When cubic LiCl(100) with a wolframite InNbO4(110) overlayer, coincidence cell 2 is calculated with r²SCAN+rVV10 with HSE06 band edges, the valence band offset ΔEv (positive if lower in LiCl) is -0.893 eV and the conduction band offset ΔEc (positive if lower in LiCl) is -3.92 eV.
When the AlP(110)/CoAl interface is calculated with DFT-r2SCAN, the interface energy per unit area is 1.49 J/m².
We ran DFT-r2SCAN on GeTe2O6 [P21/c] and found that its r²SCAN adhesion energy per unit area on silver (001) is 0.42 J/m², its interface energy γ_int with the (001) face of silver from r²SCAN is 1.27 J/m² and its ratio of work of adhesion to work of cohesion for the interface with Ag(001) (DFT-r2SCAN) is 0.21.
When cubic Gd2O3(110) grown on rhombohedral Ba2BiSbO6(10-14) is calculated with r²SCAN+rVV10, the work of interfacial separation is 1.09 J/m², the minimum interfacial distance is 2.06 Å and the interface dipole potential is -1.20 eV.
When Pd2Si on InAlAs2(001) is calculated with DFT-r2SCAN, the interface energy per unit area is 0.997 J/m².
We ran r²SCAN+rVV10 with HSE06 band edges on a bilayer with PtS2 on top of MoS2 and found that its conduction band offset ΔEc (positive if lower in MoS2) is -0.0994 eV.
When the AlGaN (Al content 18.75%)–AlN heterointerface, (0001) orientation, at the in-plane lattice constant of Al0.1875Ga0.8125N is calculated with HSE06 with spin–orbit coupling (remark: this method failed a lab check: barrier for holes), the valence band offset ΔEv (positive if lower in AlN) is 0.435 eV.
When anti-Ruddlesden-Popper Ca4P2O(001) with an orthorhombic Ag2SiO3(001) overlayer is calculated with r²SCAN+rVV10 with HSE06 band edges, the valence band offset ΔEv (positive if lower in Ca4P2O) is -1.39 eV and the conduction band offset ΔEc (positive if lower in Ca4P2O) is -1.40 eV.